Task: estimate the r²SCAN with semicore states result for an O atom (bonded to 2 In and 1 Ga at 1.87 to 2.11 Å) in InGaZnO4 in a low-density amorphous state at 5.53 g/cm³ (pristine, quenched model 4) (remark: such values missed their lab check; a learned potential made the glass).
Answer: ¹⁷O QCC (C_Q) 2.44 MHz